Computed values

Calculations on Y3Si4 (Cmcm) with r²SCAN+rVV10 yield a crystallographic density Dx of 4.40 g cm⁻³, a decomposition energy (negative if stable) of 43 meV per atom, a cohesive energy Ec of 5.40 eV/atom and an electronic density of states at the Fermi level N(EF) of 0.29 per eV per atom.
Calculations on LaScSi3 (Cmcm) with r2SCAN meta-GGA yield a crystallographic density Dx of 4.40 g cm⁻³, a decomposition energy (negative if stable) of 53 meV per atom, a cohesive energy Ec of 5.11 eV/atom and an electronic density of states at the Fermi level N(EF) of 0.40 per eV per atom.
Calculations on triclinic Ag2W2O7 (silver tungsten oxide) (#2) with r²SCAN+rVV10 yield a crystallographic density Dx of 7.88 g cm⁻³, a decomposition energy (negative if stable) of -3 meV per atom and a cohesive energy Ec of 5.66 eV/atom.
Calculations on MnBe2 (P63/mmc) with r2SCAN meta-GGA yield a crystallographic density Dx of 4.32 g cm⁻³, a decomposition energy (negative if stable) of -116 meV per atom, a cohesive energy Ec of 3.85 eV/atom and an electronic density of states at the Fermi level N(EF) of 0.19 per eV per atom. In experiments on it, the density is 4.494 g/cm³ (X-ray density).
With DFT (PBEsol), we obtain for Ir3Ge7 (Im-3m) a crystallographic density Dx of 11.03 g cm⁻³, a decomposition energy (negative if stable) of -39 meV per atom and an electronic density of states at the Fermi level N(EF) of 0.09 per eV per atom.
Calculations on orthorhombic Nd3AlS6 (neodymium aluminum sulfide) (#36) with HSE06+D3 yield a crystallographic density Dx of 4.56 g cm⁻³ and a decomposition energy (negative if stable) of 36 meV per atom.
With r²SCAN+rVV10, we obtain for orthorhombic Pd3Te2 (palladium telluride) (#63) a crystallographic density Dx of 9.74 g cm⁻³, a decomposition energy (negative if stable) of 46 meV per atom, a cohesive energy Ec of 3.99 eV/atom and an electronic density of states at the Fermi level N(EF) of 0.53 per eV per atom. As measured, Pd3Te2 (Cmcm) has a density of 9.87 g/cm³ (Rh3Te2 type, X-ray density, X-ray diffraction).
With rev-vdW-DF2, we obtain for Sr2IrAl (R3m) a crystallographic density Dx of 5.10 g cm⁻³, a decomposition energy (negative if stable) of 21 meV per atom and an electronic density of states at the Fermi level N(EF) of 0.65 per eV per atom.
Calculations on cubic Cd3BeTe4 (cadmium beryllium telluride) (#215) with r²SCAN+rVV10 yield a crystallographic density Dx of 5.71 g cm⁻³, a decomposition energy (negative if stable) of 30 meV per atom and a cohesive energy Ec of 2.71 eV/atom.
With r2SCAN meta-GGA, we obtain for monoclinic Sc2WC2 (scandium tungsten carbide) (#12) a crystallographic density Dx of 7.15 g cm⁻³, a decomposition energy (negative if stable) of 84 meV per atom, a cohesive energy Ec of 6.74 eV/atom and an electronic density of states at the Fermi level N(EF) of 0.40 per eV per atom.
With DFT (PBEsol), we obtain for tetragonal LiTi4N5 (lithium titanium nitride) (#87) a crystallographic density Dx of 4.92 g cm⁻³, a decomposition energy (negative if stable) of -2 meV per atom and an electronic density of states at the Fermi level N(EF) of 0.26 per eV per atom.
Calculations on YBi3Se6 (R-3) with r²SCAN+rVV10 yield a crystallographic density Dx of 6.36 g cm⁻³, a decomposition energy (negative if stable) of 101 meV per atom and a cohesive energy Ec of 3.58 eV/atom.
Calculations on Sr2SnBi2 (Cmc21) with r²SCAN+rVV10 yield a crystallographic density Dx of 6.59 g cm⁻³ and a cohesive energy Ec of 3.26 eV/atom.
Calculations on B20 RuGe (P213) with r2SCAN meta-GGA yield a crystallographic density Dx of 10.09 g cm⁻³, a decomposition energy (negative if stable) of 7 meV per atom and a cohesive energy Ec of 5.35 eV/atom.
With r2SCAN meta-GGA, we obtain for tetragonal CuAlBr4 (copper aluminum bromide) (#112) a crystallographic density Dx of 3.87 g cm⁻³, a decomposition energy (negative if stable) of -28 meV per atom and a cohesive energy Ec of 3.12 eV/atom.
With r2SCAN meta-GGA, we obtain for SrAg2SiS4 (I222) a crystallographic density Dx of 4.34 g cm⁻³, a decomposition energy (negative if stable) of -16 meV per atom and a cohesive energy Ec of 4.01 eV/atom. As measured, SrAg2SiS4 (tetragonal, I-42m) has a density of 4.379 g/cm³ (X-ray density).
With r²SCAN+rVV10, we obtain for triclinic In2O(PO4) (#2) a crystallographic density Dx of 5.72 g cm⁻³, a decomposition energy (negative if stable) of -22 meV per atom and a cohesive energy Ec of 5.04 eV/atom.
With r²SCAN+rVV10, we obtain for tetragonal intermetallic Y3Cu2 (#127) a crystallographic density Dx of 5.64 g cm⁻³, a decomposition energy (negative if stable) of 68 meV per atom, a cohesive energy Ec of 4.38 eV/atom and an electronic density of states at the Fermi level N(EF) of 1.36 per eV per atom.
Calculations on SrZrTeO6 (P312) with r2SCAN meta-GGA yield a crystallographic density Dx of 4.99 g cm⁻³, a decomposition energy (negative if stable) of 25 meV per atom and a cohesive energy Ec of 5.51 eV/atom.
With r2SCAN meta-GGA, we obtain for ZrSiO4 (I41/amd) a crystallographic density Dx of 4.63 g cm⁻³, a decomposition energy (negative if stable) of -41 meV per atom and a cohesive energy Ec of 7.02 eV/atom. As measured, ZrSiO4 (I41/amd) has a density of 4.7 g/cm³ (zircon, mineral).
Calculations on RuAs4 (P21/c) with r2SCAN meta-GGA yield a crystallographic density Dx of 6.90 g cm⁻³, a decomposition energy (negative if stable) of 23 meV per atom and a cohesive energy Ec of 3.79 eV/atom.
Calculations on Cs2LiTmCl6 (Fm-3m) with r2SCAN meta-GGA yield a crystallographic density Dx of 3.83 g cm⁻³ and a decomposition energy (negative if stable) of -19 meV per atom.
With r2SCAN meta-GGA, we obtain for cubic MgV4S8 (magnesium vanadium sulfide) (#216) a crystallographic density Dx of 3.35 g cm⁻³, a decomposition energy (negative if stable) of 11 meV per atom and a cohesive energy Ec of 4.60 eV/atom.
Calculations on monoclinic ScMo2O6 (scandium molybdenum oxide) (#14) with r2SCAN meta-GGA yield a crystallographic density Dx of 5.42 g cm⁻³, a decomposition energy (negative if stable) of 32 meV per atom, a cohesive energy Ec of 6.15 eV/atom and an electronic density of states at the Fermi level N(EF) of 0.32 per eV per atom.
Calculations on rhombohedral SnSb2Te4 (#166) with rev-vdW-DF2 yield a crystallographic density Dx of 6.35 g cm⁻³ and a decomposition energy (negative if stable) of 1 meV per atom. When it is measured, the density is 6.493 g/cm³ (trigonal, calculated from lattice parameters).
Calculations on orthorhombic intermetallic LiMg2Ag2 (#63) with r2SCAN meta-GGA yield a crystallographic density Dx of 5.06 g cm⁻³, a decomposition energy (negative if stable) of 12 meV per atom, a cohesive energy Ec of 2.33 eV/atom and an electronic density of states at the Fermi level N(EF) of 0.29 per eV per atom.
With r2SCAN meta-GGA, we obtain for tetragonal intermetallic Ca3La (#129) a crystallographic density Dx of 2.58 g cm⁻³, a decomposition energy (negative if stable) of 14 meV per atom and an electronic density of states at the Fermi level N(EF) of 1.25 per eV per atom.
Calculations on orthorhombic Y4BSe3 (#65) with r²SCAN+rVV10 yield a crystallographic density Dx of 5.48 g cm⁻³, a decomposition energy (negative if stable) of 12 meV per atom, a cohesive energy Ec of 5.69 eV/atom and an electronic density of states at the Fermi level N(EF) of 0.24 per eV per atom.
With r2SCAN meta-GGA, we obtain for orthorhombic Ti3InO (titanium indium oxide) (#63) a crystallographic density Dx of 6.12 g cm⁻³, a decomposition energy (negative if stable) of 27 meV per atom, a cohesive energy Ec of 5.12 eV/atom and an electronic density of states at the Fermi level N(EF) of 0.49 per eV per atom.
With r2SCAN meta-GGA, we obtain for orthorhombic Mg2InN (magnesium indium nitride) (#63) a crystallographic density Dx of 4.39 g cm⁻³, a decomposition energy (negative if stable) of 61 meV per atom, a cohesive energy Ec of 3.21 eV/atom and an electronic density of states at the Fermi level N(EF) of 0.11 per eV per atom.
With revTPSS, we obtain for orthorhombic intermetallic SrAg2 (#74) a crystallographic density Dx of 6.76 g cm⁻³ and an electronic density of states at the Fermi level N(EF) of 0.37 per eV per atom.
With r²SCAN+rVV10, we obtain for Sr(N3)2 (Fddd) a crystallographic density Dx of 2.80 g cm⁻³, a decomposition energy (negative if stable) of 52 meV per atom and a cohesive energy Ec of 4.68 eV/atom. Experiment gives it a density of 2.73 g/cm³.